Simulation summary

Crystal  Symmetry  Case  Functional  Remark  Result
Cu2AgPTe4  I-42m  -  GGA-PBEsol  -  modulus of rigidity (Hill average) 20.48 GPa; VRH Young's modulus 55.03 GPa; stiffness matrix element C11 77.73 GPa; stiffness matrix element C12 52.13 GPa; stiffness matrix element C13 49.99 GPa; stiffness matrix element C33 69.88 GPa
CsAgI2  P4/nmm  -  HSE  -  calculated lowest direct band-gap energy E_dir 3.043 eV
Au2VNb  P4/mmm  (110) biaxial strain, ε_∥ = +1.5%, ε_⊥ = 0  HSE  -  lowest Γ-point phonon frequency excluding acoustic modes (imaginary reported as negative) 62.59 cm-1
La2MgGeO6  C2/m  -  DD-RSH-CAM  -  calculated energy band gap 6.61 eV
YLa2Ag  I-4m2  -  GGA-PBEsol  doubtful: the average over energy may be far from the value at the Fermi level itself, and can even change the other way  average DOS within approximately ±0.2 eV of the Fermi level 1.469 states/eV per atom
GaInBP3  P3m1  -  HSE  -  formation enthalpy -0.08 eV/atom
ordered ZnSe0.8Te0.2  R3m  -  HISS  -  calculated lowest direct band-gap energy E_dir 1.822 eV
Pd2P  Fm-3m  -  TPSS  -  average DOS within approximately ±0.2 eV of the Fermi level 0.694 states/eV per atom; mean magnitude of the group velocity on the Fermi surface 5.601 10⁵ m/s
Zn2Cd2S3Te  P3m1  -  GGA-PBEsol  without LO-TO splitting  maximum zone-center phonon frequency (no LO-TO splitting) 320 cm-1
CdCa2AsSb  Cmc21  -  r2SCAN+rVV10  -  calculated lowest direct band-gap energy E_dir 1.067 eV
ordered Mg0.75Zn0.25O  Pm-3m  +1% (001) biaxial strain  N12  -  E(ε) − E(0) 1.500 meV per atom; average in-plane stress (σ_xx + σ_yy)/2 (tensile > 0) 2.905 GPa
ZnBa2O2I2  C2/m  fixed Sr2ZnO2I2 cell  HSE06+BSE  -  E_B of the lowest-lying direct exciton 0.433 eV; refractive index at λ = 589 nm from the Bethe–Salpeter equation 2.289